Computed values

compound	symmetry	method	result
GaNa4ICl4	C2/m, No. 12	r²SCAN	mean distance from I to its 6 nearest neighbours 3.106 Å; mean distance from Cl to its 6 nearest neighbours 2.911 Å
In4Rb2IClBr4	Cmmm, No. 65	r²SCAN	mean distance from I to its 6 nearest neighbours 3.439 Å